DFT results

r2SCAN+rVV10 predicts that BiZnBaF (P4/nmm) has a per-atom electron population of the occupied Ba(5p) states of 6.0, a Ba 5p-band center vs. E<sub>F</sub> (occupied states) of -13.80 eV, a per-atom electron population of the occupied Zn(3d) states of 10, a Zn 3d-band center vs. E<sub>F</sub> (occupied states) of -7.52 eV, a per-atom electron population of the occupied Bi(6s) states of 1.9 and a Bi 6s-band center vs. E<sub>F</sub> (occupied states) of -10.98 eV.
r2SCAN+rVV10 predicts that LiBaSb (P63/mmc) has a m<sub>e</sub>* in the ab plane of 0.32 m_0 and an effective electron mass in the c direction of 0.84 m_0.
r2SCAN with spin–orbit coupling predicts that C16H20Cl2FeMnN6O2 (P-1) has a magnetic anisotropy energy density of 0.0093 MJ/m³, a magnetocrystalline anisotropy (MCA) of 0.027 meV per magnetic atom and a spin magnetisation of 0.13 T.
r2SCAN+rVV10 gives Ca<sub>3</sub>As<sub>2</sub>P (P-62m) an effective mass of holes in the a–b plane of 0.63 m_0 and a c-axis hole effective mass of 0.38 m_0.
HSE06 gives WVSe<sub>4</sub> (P-6m2) a calculated bandgap energy of 0.19 eV.
r2SCAN+rVV10 shifted to the HSE06 gap predicts that phosphorus (P) (Pm) has a n<sub>∞</sub> of 2.92, a high-frequency dielectric constant of 8.54, a n(589 nm) of 3.48, a Δn(λ → ∞) of 0.614, a birefringence at 589 nm of 1.226 and a photon energy at which the direct absorption coefficient reaches 1 μm⁻¹ of 2.17 eV. Measurements on P (black phosphorus, Cmce) find a size of the birefringence of 0.245 (at 520 nm). Measurements on P (yellow, I-43m) find a refractive index of 2.1168.
r2SCAN gives ZnAu<sub>8</sub>Ge<sub>2</sub> (C2/m) a calculated fundamental gap including spin–orbit effects of 0.00 eV.
r2SCAN+rVV10 gives C<sub>28</sub>H<sub>30</sub>MnN<sub>4</sub>O<sub>8</sub> (P-1) a shortest H–O distance of 0.97 Å, a shortest N–H distance of 1.02 Å, a shortest H–C distance of 1.08 Å, a shortest C–O distance of 1.25 Å, a shortest N–C distance of 1.33 Å and a distance between nearest carbon atoms of 1.39 Å.
r2SCAN predicts that Zr9Al4O3 (P63/mmc) has a ⟨ε<sub>2</sub>^inter⟩ (800–2500 nm) of 35.
r2SCAN+U gives Ni5HfO4(BO3)2 (Pnma) an average atomic basin volume of nickel from Bader analysis of 8.8 Å^3, an average atomic basin volume of hafnium from Bader analysis of 9.7 Å^3, an average atomic basin volume of boron from Bader analysis of 1.6 Å^3 and an average atomic basin volume of oxygen from Bader analysis of 11.9 Å^3.
r2SCAN+rVV10 predicts that Np<sub>3</sub>ScRb<sub>4</sub>S<sub>8</sub> (R-3m) has an average Bader charge of Rb of 0.79 e, an average Bader charge of Sc of 1.89 e, an average Bader charge of Np of 1.87 e and an average Bader charge of S of -1.34 e.
r2SCAN gives Ca<sub>5</sub>Li<sub>2</sub>F<sub>12</sub> (C2/m) a calculated E<sub>g</sub>^dir of 7.29 eV.
r2SCAN predicts that Ba3Au4Zn2In2 (P-3m1) has a per-atom electron population of the occupied In(5s) states of 1.5, an In 5s-band center vs. E<sub>F</sub> (occupied states) of -5.13 eV, a per-atom electron population of the occupied In(5p) states of 2.1 and an In 5p-band center vs. E<sub>F</sub> (occupied states) of -2.82 eV.
r2SCAN gives Ni2ZrGa (P63/mmc) a shortest Ni–Ga distance of 2.44 Å and a shortest Ni–Zr distance of 2.69 Å.
r2SCAN predicts that Cu<sub>2</sub>CaF<sub>11</sub> (I4/mcm) has an energy offset ΔE to the next same-spin valence band of 0.00 eV.
r2SCAN+rVV10 gives AuBiAgTe<sub>3</sub> (P2<sub>1</sub>/m) a shortest Au–Te distance of 2.68 Å, a shortest Ag–Te distance of 2.83 Å and a shortest Bi–Te distance of 2.97 Å.